First-principles data

formula, case, functional, remark, ¹⁷O quadrupole coupling C_Q (eQV_zz/h) [MHz]
amorphous-phase InGaZnO4, "O atom (bonded to 1 In, 1 Ga and 1 Zn; to 1 In, 2 Ga and 1 Zn without the defect; 3.74 Å from the defect) at interstitial H (charge -1; as a hydroxyl; nearest metals Zn at 2.4 Å, Ga at 2.5 Å, Ga at 2.7 Å, Zn at 2.9 Å and Zn at 2.9 Å)", LAK on r2SCAN geometries, "such values missed their lab check; a learned potential made the glass; it may ionize in a larger cell; metals trap two of the electrons, and in HSE06 such forms are almost never as stable as charge +1; the sign means little, as η is near 1", -3.15